Computed values

According to r²SCAN, Ni4Rh4Ga (I4/mmm) has a fractional change in magnetic moment per fractional change in volume of 6.22 and a bulk modulus (K) of 208 GPa. At the r²SCAN level, V2Ga3 (P4/m) shows a fractional change in magnetic moment per fractional change in volume of 3.29 and a bulk modulus (K) of 123 GPa. According to r²SCAN, Ce (cerium) (Cmcm) has a fractional change in magnetic moment per fractional change in volume of 16.3 and a bulk modulus (K) of 41.5 GPa. As measured, Ce (γ, Fm-3m) has a bulk modulus of 21.5 GPa (298 K). According to r²SCAN, Ba2Cu3O5 (Immm) has a fractional change in magnetic moment per fractional change in volume of 0.13 and a bulk modulus (K) of 109 GPa. At the r2SCAN+U level, CoLa3O7 (Cmcm) shows a fractional change in magnetic moment per fractional change in volume of 1.30 and a bulk modulus (K) of 107 GPa. At the r²SCAN level, Ni4PtY (Cmmm) shows a fractional change in magnetic moment per fractional change in volume of 1.40 and a bulk modulus (K) of 173 GPa. According to r²SCAN, MoMnGaC (P-6m2) has a fractional change in magnetic moment per fractional change in volume of 2.21 and a bulk modulus (K) of 150 GPa. According to r²SCAN, CoHfSc2 (Cmcm) has a fractional change in magnetic moment per fractional change in volume of 6.62 and a bulk modulus (K) of 80.4 GPa. At the r²SCAN level, AgPdPt4 (P4/mmm) shows a fractional change in magnetic moment per fractional change in volume of 22.8 and a bulk modulus (K) of 212 GPa. According to r²SCAN, CuMnO3SSr2 (P4/nmm) has a fractional change in magnetic moment per fractional change in volume of 0.22 and a bulk modulus (K) of 99.6 GPa. At the r2SCAN+U level, CuMn2O4 (I41/amd) shows a fractional change in magnetic moment per fractional change in volume of 0.52 and a bulk modulus (K) of 161 GPa. Experimentally, CuMn2O4 (Fd-3m) has a bulk modulus of 198 GPa. At the r²SCAN level, Ag3Mn3S8V (R-3m) shows a fractional change in magnetic moment per fractional change in volume of 0.34 and a bulk modulus (K) of 72.1 GPa. At the r²SCAN level, Al3NiTi12 (P4/mmm) shows a fractional change in magnetic moment per fractional change in volume of 6.96 and a bulk modulus (K) of 112 GPa. At the r2SCAN+U level, Ag2NiF6 (P42/mnm) shows a fractional change in magnetic moment per fractional change in volume of 0.15 and a bulk modulus (K) of 98.0 GPa. According to r²SCAN, FePt3 (I4/mmm) has a fractional change in magnetic moment per fractional change in volume of 0.41 and a bulk modulus (K) of 243 GPa. According to r²SCAN, CrNiRh2 (P4/mmm) has a fractional change in magnetic moment per fractional change in volume of 1.70 and a bulk modulus (K) of 204 GPa. According to r²SCAN, Ba12Pd6Sn (Im-3) has a fractional change in magnetic moment per fractional change in volume of 0.29 and a bulk modulus (K) of 18.5 GPa. According to r²SCAN, Sr2CaAl (P4mm) has a fractional change in magnetic moment per fractional change in volume of -0.17 and a bulk modulus (K) of 19.8 GPa. At the r²SCAN level, NiPtRh2Sc4 (R-3m) shows a fractional change in magnetic moment per fractional change in volume of 4.16 and a bulk modulus (K) of 140 GPa. According to r²SCAN, ScCo4Pd (F-43m) has a fractional change in magnetic moment per fractional change in volume of 0.54 and a bulk modulus (K) of 170 GPa. According to r²SCAN, Sr3Ni2Rh7 (R-3m) has a fractional change in magnetic moment per fractional change in volume of 5.13 and a bulk modulus (K) of 127 GPa. At the r²SCAN level, Al5CoRh4 (P4/mmm) shows a fractional change in magnetic moment per fractional change in volume of 3.00 and a bulk modulus (K) of 207 GPa. At the r²SCAN level, Mn4Zn9 (I-43m) shows a fractional change in magnetic moment per fractional change in volume of 0.69 and a bulk modulus (K) of 85.9 GPa. According to r2SCAN+rVV10, CaBiF6 (C2/m) has a fractional change in magnetic moment per fractional change in volume of 0.12 and a bulk modulus (K) of 24.9 GPa. At the r²SCAN level, Mn2RuSn (I-4m2) shows a fractional change in magnetic moment per fractional change in volume of 0.69 and a bulk modulus (K) of 134 GPa. At the r2SCAN+rVV10 level, Cr2Te4Zn (Fd-3m) shows a fractional change in magnetic moment per fractional change in volume of 0.58 and a bulk modulus (K) of 60.8 GPa. According to r²SCAN, Cr5Ti4V3 (Amm2) has a fractional change in magnetic moment per fractional change in volume of 29.3 and a bulk modulus (K) of 128 GPa. According to r²SCAN, Fe2Lu (P63/mmc) has a fractional change in magnetic moment per fractional change in volume of 0.89 and a bulk modulus (K) of 93.5 GPa. According to r²SCAN, Nd3O7Ru (Amm2) (remark: 4f moments left out) has a fractional change in magnetic moment per fractional change in volume of 0.05 and a bulk modulus (K) of 97.9 GPa. According to r²SCAN, La4RuSn (C2/c) has a fractional change in magnetic moment per fractional change in volume of 2.44 and a bulk modulus (K) of 32.7 GPa. According to r²SCAN, MoTi3V (P21/m) has a fractional change in magnetic moment per fractional change in volume of 3.07 and a bulk modulus (K) of 127 GPa. According to r²SCAN, Ba3TiIr2O9 (P63/mmc) has a fractional change in magnetic moment per fractional change in volume of 0.32 and a bulk modulus (K) of 151 GPa.